Simulation summary

## Pt$_4$Si in No. 129
MACE-MPA-0 (machine-learned potential) results
formation energy: -0.4 eV per atom

## CoPd$_5$ in No. 155
PBEsol+SOC results
magnetic moment: 0.6 μB per atom